crystal, symmetry, theory, remark, result
RhCu, P6̄m2, PBE, -, volume 13.3 Å³/atom
As₄SSe₃I₄, Pm, PET-MAD-S 1.6+D3(BJ) (machine-learned potential), -, formation energy -0.31 eV/atom
Ag2CdGeSe4, Fmm2, PET-OMat-S (machine-learned potential), -, volume 27.3 Å³/atom
Mn₃SO₆, R3̄, PBE, not the ground state, net magnetic moment 1.50 μB/atom